| compound | space group | case | theory | remark | result |
|---|---|---|---|---|---|
| Si2N2O layer on the (001) surface of silicon | - | O atom (bonded to 2 Si at 1.58 to 1.60 Å with an angle of 149°; 4.6 Å into the amorphous Si2N2O from the interface) in a stack | HSE06 ΔSCF | atoms' shifts narrowly missed their lab check; one small model of the interface | O 1s binding energy shift relative to the average inside the amorphous Si2N2O -0.09 eV |
| beta-Ga2O3 | C2/m | S on O's site next to interstitial H, charge +1, on the O site with 3 Ga at 1.84 to 1.94 Å, atom: O with 1 H at 0.98 Å and 3 Ga at 1.96 to 2.17 Å, 1.0 Å from the defect | PBEsol ΔSCF on r²SCAN geometries | such values missed their lab check | O 1s BE shift referenced to the same crystallographic site in the pristine host 2.24 eV; O 1s core-level binding energy shift relative to the average over O sites in the perfect crystal 2.02 eV |